DFT results

transition state 2 for aqueous-phase rupture of the Si–Ge bond by H₂O in a Si(GeH3)(SiH3)(OH)-GeH3 cluster representing SiGe, 3 further explicit waters, in pure water, direct path with no adduct; at this point: 2 H transfers | ωB97M-V/SMD//B3LYP-D4 | intrinsic atomic orbital (IAO) charge on the Si center: 1.10 e | partial charge on the leaving germanium from intrinsic atomic orbital analysis: -0.11 e
the third transition state in the aqueous oxidation of the Si-As bond of SiH2(OH)-AsH2 (a cluster model of arsenic-doped silicon) by H2O2 with F⁻, 3 further explicit waters, etchant at 1 mol/L, its parts already together, multistep oxidation; at this point: As-O forms, O-O breaks and 2 H transfers | ωB97M-V/SMD//B3LYP-D4 | intrinsic atomic orbital (IAO) charge on the Si center: 1.45 e | partial charge on the leaving arsenic from intrinsic atomic orbital analysis: -0.65 e
second intermediate in the aqueous cleavage of the Si-Si bond of Si(OH)2-Si on an edge of a ten-atom cage cut from silicon and capped with H, as on a (100) face (a cluster model of silicon) by HF2⁻ with NH4⁺, 3 further explicit waters, etchant at 1 mol/L, its parts already together, associative path; at this point: with the bond broken and a new group on the center | ωB97M-V/SMD//B3LYP-D4 | intrinsic atomic orbital (IAO) charge on the Si center: 1.59 e | partial charge on the leaving silicon from intrinsic atomic orbital analysis: -0.42 e | bond order (Wiberg) of the new Si–F linkage: 0.61
third TS in the aqueous hydrolytic cleavage of the Si-Ge bond of Si(OH)3-GeH3 (a cluster model of SiGe) with H3PO4 as helper, 3 further explicit waters, etchant at 1 mol/L, associative path; at this point: 2 H transfers | ωB97M-V/SMD//B3LYP-D4 | intrinsic atomic orbital (IAO) charge on the Si center: 1.94 e | partial charge on the leaving germanium from intrinsic atomic orbital analysis: -0.15 e